gaseous InMe2(OtBu), name: (tert-butoxo)dimethylindium; G0W0@ωB97X-D3(BJ)//ωB97X-D3(BJ); binding energy of the occupied level numbered 1 from the HOMO, degenerate sets counted once 9.2 eV
amorphous Ga-Zn oxide (Ga:Zn = 1:2), O atom (neighbours Ga at 1.83 Å (which has 5 O), Zn at 1.92 Å (4 O), Zn at 1.93 Å (3 O); 2.93 Å from the defect) at an O vacancy (charge 0; the missing O was bonded to 1 Ga and 3 Zn; nearest metals Zn at 1.4 Å, Zn at 1.8 Å, Zn at 1.8 Å, Ga at 3.2 Å and Zn at 3.2 Å); HSE06 on r2SCAN geometries (remark: such values missed their lab check; a learned potential made the glass; includes a lasting rearrangement of the glass); oxygen-17 quadrupolar coupling C_Q 3.71 MHz; EFG asymmetry parameter η 0.25
the reaction Si3H8* → SiH3SiH2SiH2* + H* on Si-terminated CoSi2(111) precovered with 1.3 iPr-amd per nm², 1.49 nm² cell, iPr-amd: N,N'-diisopropylacetamidinate; optB88-vdW//rev-vdW-DF2 (remark: not checked against measurements); energy of reaction with all species adsorbed separately -0.74 eV
subsurface interstitial N under the Mo/Si-terminated tetragonal MoSi2(110) surface, 1.9 N atoms/nm², most stable site up to 2.15 Å deep; r2SCAN+rVV10 on rescaled rev-vdW-DF2 geometries (remark: the same calculation in rev-vdW-DF2 missed its lab check on pure metals; a host atom moved far off its site); nitrogen absorption energy (gas reference: NH₃ minus 3/2 H₂, negative for exothermic uptake) 1.97 eV; energy relative to adsorbed N 2.43 eV
amorphous ZnSnO3, one H2O molecule; rev-vdW-DF2 on r2SCAN+rVV10 geometries (remark: not checked against measurements; a learned potential made the glass; for the intact gas, which may also react with the glass; may be too low, as a cell with no path isn't counted; in some cells the energy may include a settling of the glass, or a lower site may be missing); barrier to diffusion (highest point of the easiest path through the glass, relative to the lowest site, median from one cell) 3.24 eV
polar o-HfO₂ co-doped on the cation sublattice with Sr (6.25%) and W (6.25%), stress-free, one quasi-random Hf28Sr2W2O64 cell; DFT-r2SCAN (remark: not checked against measurements); a 5.269 Å; lattice constant b 5.064 Å; unit-cell parameter c 5.092 Å
substitutional Zn on an Al site near the amorphous Al₂O₃/amorphous InGa₃Zn₂O₈ interface, 2.0 Å into the amorphous Al2O3 from interface 2, at a site bonded to 4 O; HISS (remark: one site in one model; involves a charge at which the stack's own anions bond to each other; not converged with the cell's size; the same calculation in HSE06 missed its lab check); effective electron correlation energy, U_eff, of the defect in charge state 0 -0.15 eV
amorphous InGaZnO4 with 6.9 OH per nm², band of the antisymmetric C-H stretch of CH3 bonded to C (6 modes per cell) at the reacting site before the step O-SiH2(NHtBu)* + H2O → O-SiH2(OH)* + tBuNH2 (earlier: SiH2(NHtBu)2 binds at O-H and loses NHtBu as tBuNH2), 1.2 nm² cell; r2SCAN+rVV10 (remark: one small patch, and a learned potential made the glass); d_avg of the bonds involved in the stretching mode 1.094 Å; k∥ (Cartesian, interatomic, along the bond) 29.6 eV/Å²
C54-TiSi₂(111) surface step SiH₄(a) → SiH₃(a) + H(a) (Si-terminated, 10.3 CH₃/nm² preadsorbed), 1.36 nm² cell; optB88-vdW//rev-vdW-DF2 (remark: the same calculation in rev-vdW-DF2 missed its lab check on clean surfaces' barriers; the surface itself rearranges; the layer has a lower arrangement that the search missed; may include a further rebuilding of the surface); energy barrier for the surface reaction from the adsorbed initial state 0.99 eV
tetragonal strontium titanium oxide, interstitial H atom (Hᵢ), charge +1, C1 but nearly C2v symmetry, local vibrational mode: the 2nd highest of 2, a bend or wag of H across its bond to O; HSE06 at r2SCAN's lattice (remark: the perfect host has unstable modes in r2SCAN); harm. freq. 966 cm-1
a-InGaO (In:Ga = 1:5), O atom (bonded to 3 Ga; 2.84 Å from the defect) (the lower in coupling of 2 such) at an O vacancy with two H 3.9 and 4.1 Å away (charge 0; as two H on metals; the missing O was bonded to 3 Ga; the metals nearest to the vacant site are Ga at 2.1 Å, Ga at 2.1 Å, Ga at 2.8 Å, Ga at 2.9 Å and Ga at 2.9 Å); HSE06 on r2SCAN geometries (remark: such values missed their lab check; a learned potential made the glass; includes a lasting rearrangement of the glass); oxygen-17 quadrupolar coupling C_Q 5.03 MHz
dissociation of adsorbed CHCCHO into adsorbed CHCCH and O on Rh(100); rev-vdW-DF2 (remark: this method missed its lab check); energy barrier for the surface reaction from the adsorbed initial state 1.14 eV; apparent activation energy relative to the gas-phase reactant -2.92 eV
hydroxylated monoclinic HfO2(-111), with 2.3 terminal OH and 2.3 bridging OH per nm², reaction O-H* + ZrBr4 → O-ZrBr3* + HBr (first ligand exchange), 1.31 nm² cell; HSE06-D3(BJ)//r2SCAN+rVV10 (remark: r2SCAN+rVV10 missed its lab check on barriers; a barrierless path may exist; a higher saddle may lie on the way; a lower path may exist; other bonds change too); activation energy from the adsorbed state 1.49 eV; E(TS) − E(separated reactants) -1.95 eV; E(TS) − E(adsorbed products) 0.32 eV
uncovered (0001) face of ruthenium, band of the Ru-O stretch of O bonded to C and Ru (2 modes per cell) at the reacting site after the step W(CO)6 → W(CO)5* + CO*, 1.0 nm² cell; r2SCAN+rVV10 (remark: the product may have lower forms); d_avg of the bonds involved in the stretching mode 2.207 Å; k∥ (Cartesian, interatomic, along the bond) 5.1 eV/Å²; share of the assigned vibration in the band 41 %
amorphous 1:1:2 indium-gallium-zinc oxide, O atom (neighbours Ga at 1.87 Å (which has 3 O), Zn at 1.90 Å (4 O), In at 2.06 Å (6 O); 2.95 Å from the defect) at an O vacancy with one H 2.1 Å away (charge -1; as H on metal; the missing O was bonded to 1 Ga and 3 Zn; the metals nearest to the vacant site are Ga at 1.5 Å, Zn at 1.7 Å, Zn at 1.8 Å, Zn at 2.0 Å and Zn at 3.3 Å); DFT-r2SCAN (remark: such values missed their lab check; a learned potential made the glass; it may ionize in a larger cell; metals trap two of the electrons, and in HSE06 such forms are almost never as stable as charge +1); oxygen-17 quadrupolar coupling C_Q 4.17 MHz; EFG asymmetry parameter η 0.30
monoclinic gallia, Si substituting for Ga next to Ti substituting for Ga (Si_Ga–Ti_Ga), charge +1, spin 1/2, on the Ga site with 4 O at a mean 1.84 Å and the Ga site with 6 O at a mean 2.00 Å, about Cs symmetry, nucleus: O with 1 Si at 1.65 Å and 1 Ti at 2.08 Å, 2.08 Å from the atom with the most spin; DFT-HSE06; Fermi contact hyperfine coupling a_iso of ¹⁷O 2.24 MHz; ¹⁷O anisotropic hfi parameter (A∥ − a)/2 -0.34 MHz; ¹⁷O quadrupolar coupling constant CQ -3.66 MHz; EFG asymmetry parameter η 0.11; spin density integrated over the atom's Voronoi cell -0.001 electrons; p-orbital spin population in the atom's PAW sphere -0.005 electrons